Q: What does MS1 give for tetragonal Pd3Fe2Mn (No. 123) (remark: not the ground state)?
A: The electronic density of states near the Fermi level (within about 0.2 eV) is 0.575 states/eV per atom, the spin polarisation near the Fermi level is -51.68 % and the maximum local spin moment is 3.952 μB.

Q: What does hybrid DFT (HSE06) give for Mg2Rh (C2/c)?
A: The electronic density of states near the Fermi level (within about 0.2 eV) is 0.346 states/eV per atom, the isotropic shear modulus μ (Hill approximation) is 27.66 GPa, the E_Hill is 75.18 GPa, the ν_VRH is 0.359, the aggregate compressional wave velocity V_P is 4.947 km/s and the transverse wave speed c_T in a polycrystalline solid is 2.321 km/s.

Q: What does mBEEF give for tetragonal Ti2WTa2 (No. 107)?
A: The electronic density of states near the Fermi level (within about 0.2 eV) is 1.718 states/eV per atom.

Task: estimate the r2SCAN+SOC result for Ba5In (P4/mmm) (+1.2% biaxial strain in the (100) plane).
Answer: electronic density of states near the Fermi level (within about 0.2 eV) 1.429 states/eV per atom, E_strained − E_unstrained 1.193 meV atom⁻¹ and mean in-plane stress σ_∥ (positive = tensile) 0.293 GPa

Q: What does DFT (r2SCAN) give for hexagonal SnTi (No. 194)?
A: The electronic density of states near the Fermi level (within about 0.2 eV) is 0.507 states/eV per atom and the Fermi velocity averaged over the Fermi surface is 3.296 10⁵ m/s.

Task: estimate the vdW-DF-cx result for tetragonal CuRu4Nb3 (No. 139).
Answer: electronic density of states near the Fermi level (within about 0.2 eV) 0.364 states/eV per atom

Q: What does TM give for trigonal Cu2LaMgGe2 (No. 164)?
A: The electronic density of states near the Fermi level (within about 0.2 eV) is 0.381 states/eV per atom.

Q: What does MS-B86bl give for tetragonal Pt2Si (No. 139)?
A: The electronic density of states near the Fermi level (within about 0.2 eV) is 0.249 states/eV per atom, the Fermi velocity averaged over the Fermi surface is 10.44 10⁵ m/s, the unscreened plasma energy averaged over polarisation directions is 7.226 eV, the free-carrier plasma energy in the ab plane is 6.009 eV, the ω_p ∥ c is 9.190 eV and the ρ × λ (directional average) is 10.93 10⁻¹⁶ Ω m².